First-principles data

Q: What does LAK on r2SCAN geometries give for an O atom (bonded to 2 In and 1 Ga; 2.48 Å from the defect) at interstitial H (charge -1; as H on metal; nearest metals In at 1.8 Å, In at 2.1 Å, Zn at 2.5 Å, Ga at 2.5 Å and Zn at 3.2 Å) in amorphous phase of In-Ga-Zn-O with 4:2:3 cation stoichiometry (remark: such values missed their lab check; a learned potential made the glass; usually not the lowest form at this charge)?
A: The ¹⁷O QCC (C_Q) is 4.41 MHz.

Task: estimate the LAK on r2SCAN geometries result for an O atom (bonded to 2 In and 1 Ga; to 3 In and 1 Ga without the defect; 2.60 Å from the defect) at an O vacancy (charge +2; the missing O was bonded to 1 In, 1 Ga and 1 Zn; nearest metals Ga at 2.1 Å, In at 2.5 Å, Zn at 2.5 Å, In at 3.3 Å and Ga at 3.4 Å) in low-density amorphous InGaZnO4 (4.75 g/cm³) (remark: such values missed their lab check; a learned potential made the glass).
Answer: ¹⁷O QCC (C_Q) 5.25 MHz

Q: What does LAK on r2SCAN geometries give for an O atom (bonded to 2 Ga and 1 Zn; 2.69 Å from the defect) at interstitial H (charge -1; as a hydroxyl; nearest metals Ga at 2.4 Å, In at 2.6 Å, Zn at 2.9 Å, Ga at 3.1 Å and Ga at 3.3 Å) in amorphous phase of In-Ga-Zn-O with 1:1:2 cation stoichiometry (remark: such values missed their lab check; a learned potential made the glass; metals trap two of the electrons, and in HSE06 such forms are almost never as stable as charge +1; includes a lasting rearrangement of the glass)?
A: The ¹⁷O QCC (C_Q) is -4.46 MHz.

Q: What does r2SCAN meta-GGA give for an O atom (bonded to 1 In and 3 Zn; 3.10 Å from the defect) at an O vacancy (charge 0; the missing O was bonded to 2 In and 2 Zn; nearest metals Zn at 1.6 Å, In at 2.0 Å, Zn at 2.1 Å, In at 2.3 Å and Zn at 3.4 Å) in amorphous InZnO_x (In/Zn = 1/1) (remark: such values missed their lab check; a learned potential made the glass; it may ionize in a larger cell)?
A: The ¹⁷O QCC (C_Q) is 1.45 MHz and the EFG asymmetry parameter η is 0.18.

Q: What does r2SCAN meta-GGA give for an O atom (bonded to 1 In, 1 Ga and 1 Zn; 3.94 Å from the defect) at an O vacancy holding one H (charge +1; as H on metal; the missing O was bonded to 2 In, 1 Ga and 1 Zn; nearest metals In at 2.1 Å, Zn at 2.2 Å, In at 2.2 Å, Ga at 2.5 Å and Zn at 3.0 Å) in amorphous In-Ga-Zn oxide (In:Ga:Zn = 2:1:1) (remark: such values missed their lab check; a learned potential made the glass)?
A: The ¹⁷O QCC (C_Q) is 3.37 MHz and the EFG asymmetry parameter η is 0.51.

Q: What does LAK on r2SCAN geometries give for an O atom (bonded to 3 In and 1 Ga; to 3 In without the defect; 3.20 Å from the defect) at an O vacancy (charge 0; the missing O was bonded to 3 In and 1 Ga; nearest metals Ga at 1.5 Å, In at 1.8 Å, In at 2.4 Å, In at 3.3 Å and Ga at 3.3 Å) in amorphous InGaO_x (In/Ga = 3/1) (remark: such values missed their lab check; a learned potential made the glass)?
A: The ¹⁷O QCC (C_Q) is -2.24 MHz.

Q: What does r2SCAN meta-GGA give for an O atom (bonded to 3 Ga; 2.73 Å from the defect) at an O vacancy holding two H (charge +2; as one H on metal and a hydroxyl; the missing O was bonded to 3 Ga; nearest metals Ga at 2.0 Å, Ga at 2.2 Å, Ga at 2.6 Å, Ga at 3.2 Å and Ga at 3.4 Å) in amorphous In-Ga oxide (In:Ga = 1:5) (remark: such values missed their lab check; a learned potential made the glass)?
A: The ¹⁷O QCC (C_Q) is 5.31 MHz and the EFG asymmetry parameter η is 0.38.

Q: What does r2SCAN with semicore states give for an O atom (bonded to 2 In and 1 Ga at 1.90 to 2.06 Å) in amorphous InGaO_x (In/Ga = 1/1) (defect-free, quenched sample 2) (remark: such values missed their lab check; a learned potential made the glass)?
A: The ¹⁷O QCC (C_Q) is 5.77 MHz.